Task: estimate the DFT (PBEsol) result for Sc3InAlN5 in Cm, No. 8 ((100) in-plane biaxial strain of +1.2%).
Answer: calculated energy band gap 0.9 eV

Task: estimate the HSE06 hybrid DFT result for 2H-WTe2.
Answer: calculated energy band gap 1.2 eV
As measured, WTe2 (1T', 6-layer polytype) has a band gap of 0.06 eV (quantum spin Hall monolayer on bilayer graphene/6H-SiC, ARPES).